Simulation summary

- S at the symmetric (11-24)[1-100] tilt GB in Ru (hcp), 1.55 solute atoms per nm²: RPBE (remark: the same calculation in r2SCAN missed its lab check) segregation energy at the most stable site, relative to the most stable site in bulk Ru (negative = bound) -2.22 eV
- Ta diffusion along the coincidence interface of Ru(0001) with Ta-terminated WC-type TaN(0001), matched at 16:13 surface cells, rotated by 13.9°, TaN strained by 2.2% and 2.2%: GGA-PBEsol (remark: the same calculation in r2SCAN missed its lab check; an idealized interface; metastable, as the host can rebuild around the defect) ΔE for moving the solute from its most stable bulk Ru site to the segregation site (negative = downhill) -0.21 eV
- Ge diffusion along the coincidence interface of Ru(0001) with Ti-terminated TiN(111), matched at 16:13 surface cells, rotated by 13.9°, TiN strained by 0.3% and 0.3%: GGA-PBEsol (remark: the same calculation in r2SCAN missed its lab check; an idealized interface) ΔE for moving the solute from its most stable bulk Ru site to the segregation site (negative = downhill) -0.72 eV